Calculated properties

methylated a-SiO$_2$ representing SiOCH, with surface densities of 2.8 nm⁻² for Si-CH$_3$ and 1.4 nm⁻² for OH, butylsilane adsorbed, 1.45 nm² surface unit cell; r²SCAN+rVV10 (remark: one patch of a glass that a learned potential made; the slab may have a lower form); change in the cell's dipole moment on adsorption (positive if its positive end points outward): -0.09 e Å; zero-point correction to the adsorption energy: 0.03 eV; harmonic entropy of adsorption (250 °C, 1 bar): -177 J/(mol K)